Calculated properties

[DFT-r2SCAN] amorphous In-Ga-Zn-O (In:Ga:Zn = 3:1:1), In atom (bonded to 5 O; 3.31 Å from the defect) at an O vacancy holding one H (charge +1; as H on metal; the missing O was bonded to 2 In, 1 Ga and 1 Zn; nearest metals Ga at 1.8 Å, Zn at 2.3 Å, In at 2.6 Å, In at 2.9 Å and In at 3.1 Å) (remark: such values missed their lab check, which had only other elements; a learned potential made the glass; the sign means little, as η is near 1): nuclear quadrupole interaction constant C_Q(¹¹⁵In) = 124 MHz, electric field gradient asymmetry parameter = 0.92
[DFT-r2SCAN] amorphous In-Zn oxide (In:Zn = 2:1), In atom (neighbours O at 2.01, 2.07, 2.12, 2.17 and 2.40 Å; nearest metal In at 2.93 Å; 2.29 Å from the defect) at an O vacancy (charge +2; the missing O was bonded to 3 In; nearest metals In at 2.3 Å, In at 2.3 Å, In at 2.4 Å, Zn at 3.1 Å and In at 3.6 Å) (remark: such values missed their lab check, which had only other elements; a learned potential made the glass): nuclear quadrupole interaction constant C_Q(¹¹⁵In) = -339 MHz, electric field gradient asymmetry parameter = 0.09
[LAK on r2SCAN geometries] amorphous In-Zn oxide (In:Zn = 5:1), In atom (with a share of the trapped electrons; neighbours O at 2.06, 2.21, 2.22 and 2.24 Å; nearest metal In at 3.01 Å; 1.94 Å from the defect) at an O vacancy (charge 0; the missing O was bonded to 3 In; nearest metals In at 1.8 Å, In at 1.9 Å, In at 2.4 Å, Zn at 3.0 Å and In at 3.8 Å) (remark: such values missed their lab check, which had only other elements; a learned potential made the glass): nuclear quadrupole interaction constant C_Q(¹¹⁵In) = -136 MHz, electric field gradient asymmetry parameter = 0.78
[DFT-r2SCAN] amorphous In-Ga oxide (In:Ga = 2:1), In atom (bonded to 6 O at 2.06 to 2.47 Å), defect-free, quenched sample 3 (remark: such values missed their lab check, which had only other elements; a learned potential made the glass; the sign means little, as η is near 1): nuclear quadrupole interaction constant C_Q(¹¹⁵In) = 257 MHz, electric field gradient asymmetry parameter = 0.90